With HSE06, on the structure from r2SCAN+U, we obtain for O3-type sodium ferrite an optical dielectric constant ε_∞ calculated with HSE06 of 4.09.
With HSE06, we obtain for orthorhombic AsCuGeSe (Pca21) a calculated minimum direct band gap of 0.75 eV, a density of 5.48 g cm⁻³ and an E_hull (compound itself excluded from the hull) of -11 meV/atom.
With DD-r2SCANH, we obtain for monoclinic NdO9Ta3 (P21/m) (remark: 4f levels left out) a smallest vertical gap relative to the band gap E_g, both from DD-r2SCANH of 0.18 eV.
Calculations on rhombohedral Na2Nb4O11 (R-3c) with r2SCANh yield a formation energy from the elements of -2.82 eV atom⁻¹.
Calculations on orthorhombic CdMg2S3 (Cmc21) with r2SCAN yield a shear modulus of 19 GPa and a Young's modulus of 53 GPa.
With r2SCAN, we obtain for the (001) surface of CrPd2Cu (P4/mmm) an E_surf of 1.75 J m⁻².
Calculations on monoclinic Al4O8Ti (C2/m) with HSE06 yield a calculated band gap E_g of 4.19 eV.
With r2SCAN, we obtain for the (410) facet of orthorhombic IrNiP (Pnma) (non-spin-polarized) an E_surf of 1.51 J m⁻².